Compound; Space group; Case; Method; Volume [Å³/atom]
Cu3Ni3Sn2; Fmmm; -1.5% biaxial strain in the (100) plane; DFT-PBEsol; 13
Ge₂BiSbSe₅; R3m; -; rVV10; 28